Mg₇Mo₂O₁₀ (#12) by r²SCAN+U => cell volume per atom 10.3 Å³ per atom